Simulation summary

Lu$_{7}$Ru$_{2}$Te$_{2}$ (space group Imm2), (0 1 0)-oriented surface
functional: r2SCAN
surface energy per unit area: 0.73 J/m^2

InS (space group R3m), (0001)-oriented surface
functional: r²SCAN+rVV10
surface energy per unit area: 0.13 J/m^2

BaSn2 (space group P-3m1), (0001) surface
functional: r²SCAN+rVV10
surface energy per unit area: 0.80 J/m^2

Li$_{2}$Cd$_{2}$O$_{3}$ (space group R$\bar{3}$m), (01$\bar{1}$8)-oriented surface
functional: r2SCAN
surface energy per unit area: 0.81 J/m^2

AlSbI6 (space group P21/m), (20-1) surface
functional: r²SCAN+rVV10
surface energy per unit area: 0.08 J/m^2

LuCoB4 (space group Pbam), (121) surface, no spin
functional: r2SCAN
surface energy per unit area: 2.65 J/m^2

orthorhombic ZnGeN$_{2}$, (1 0 0)-oriented surface
functional: r²SCAN+rVV10
surface energy per unit area: 2.06 J/m^2

La2W2O9 (space group P-1), (001) surface
functional: r2SCAN
surface energy per unit area: 0.62 J/m^2

TaGe2 (space group Pnma), (102) surface
functional: r2SCAN
surface energy per unit area: 1.29 J/m^2

Ir$_{2}$Sn$_{3}$ (space group P6$_{3}$/mmc), (21$\bar{3}$0)-oriented surface
functional: PBEsol
surface energy per unit area: 1.29 J/m^2

Sc4InN3 (space group P63/mmc), (0001) surface
functional: r²SCAN+rVV10
surface energy per unit area: 1.91 J/m^2

HfTa$_{11}$Si$_{24}$ (space group C2), (1 3 0)-oriented surface
functional: r2SCAN
surface energy per unit area: 2.29 J/m^2

MgPdTe (space group F$\bar{4}$3m), (1 0 0)-oriented surface
functional: r2SCAN
surface energy per unit area: 0.67 J/m^2

Sc2RhGa8 (space group P4/mmm), (101) surface
functional: r2SCAN
surface energy per unit area: 1.16 J/m^2

YPdSi (space group Pmmn), (0 1 0)-oriented surface
functional: r2SCAN
surface energy per unit area: 1.56 J/m^2

Pd$_{2}$Au$_{3}$In$_{3}$ (space group P$\bar{6}$2m), (20$\bar{2}$1)-oriented surface
functional: RPBE
surface energy per unit area: 0.55 J/m^2